Calculated properties

Compound  Symmetry  Method  Heat of formation [eV/atom]
InGa3PSb3  Pm, #6  GGA-PBEsol  -0.10
ScInN2  Pmmn, #59  MACE-MPA-0+D3(BJ) (machine-learned potential)  -0.98